With r2SCAN+rVV10, we obtain for a surface Si atom (bonded to 3 N, and to C of the adsorbate; 0.2 Å below the adsorbate-free surface's top heavy atom; one of 3 alike) beside reacted InMe3 (split into In (on N) and 3 × CH3 (on Si)) on bare (0001) face of beta-Si₃N₄ (at a coverage of 0.67/nm²) (remark: the surface is metastable, as it has a lower form; other products may be lower) a smallest bonded Si–N distance of 1.71 angstrom, a longest Si–N bond of 1.79 angstrom and a r(Si_surf–C_ads) of 1.87 angstrom.